Calculated properties

formula & space group & functional & result \\
\hline
calcite-type GaBO3 & R-3c & HSE & theoretical electronic band gap 6.24 eV \\
AgScTe$_{4}$ & P2$_{1}$/c & r²SCAN & ΔH$_{f}$ -0.59 eV/atom \\